| Formula | Case | Method | Remark | Result |
|---|---|---|---|---|
| Si(OEt)4 adsorbed on fluorinated monoclinic HfO2(001), with 7.6 bridging F per nm² | coverage 0.95 per nm², intact | HSE06-D3//r2SCAN+rVV10 | not checked against measurements; one of several forms of this termination; the surface is metastable, as it has a lower form; at best metastable, as a reacted form is lower in r2SCAN+rVV10 | Ead (negative values indicate attraction to the surface) -2.08 eV |
| Mo(NMe2)4 adsorbed on dried amorphous SiO2, with strained, exposed Si and 1.4 free OH per nm² | non-dissociative adsorption, θ = 0.69 nm⁻² | RPBE-D3//r2SCAN+rVV10 | the same calculation in r2SCAN+rVV10 missed its lab check; its spin isn't that in which it was relaxed; not fully relaxed; one small patch, and a learned potential made the glass; the surface is metastable, as it has a lower form; at best metastable, as a reacted form is lower in r2SCAN+rVV10 | Ead (negative values indicate attraction to the surface) -1.52 eV |
| 2,3-dimethyl-1,3-butadiene adsorbed on hydroxylated α-Al2O3(0001), with 15.3 bridging OH per nm² | non-dissociative adsorption, θ = 0.73 nm⁻² | r2SCAN+rVV10 | not checked against measurements | Ead (negative values indicate attraction to the surface) -0.70 eV |
| trisilylamine adsorbed on Si(111), with one H on each top Si atom | non-dissociative adsorption, θ = 0.87 nm⁻² | rev-vdW-DF2//r2SCAN+rVV10 | not checked against measurements | Ead (negative values indicate attraction to the surface) -0.36 eV |
| MoO2Br2 adsorbed on the Mo(110) surface precovered with 23.2 × 10^14 B atoms/cm² | A = 1.12 nm² | optB88-vdW//rev-vdW-DF2 | the same calculation in rev-vdW-DF2 missed its lab check on clean surfaces | adsorption energy, with more negative values meaning stronger binding -0.65 eV |
| SiMe2(NMe2)2 adsorbed on Ru(0001), with a quarter layer of O in hcp hollows (2×2) | non-dissociative adsorption, θ = 0.99 nm⁻² | rev-vdW-DF2 | not checked against measurements | Ead (negative values indicate attraction to the surface) -1.30 eV |
| O2 adsorption complex on clean Rh(111) | non-dissociative adsorption, θ = 1.01 nm⁻² | r2SCAN+rVV10 | this method missed its lab check | Ead (negative values indicate attraction to the surface) -1.69 eV |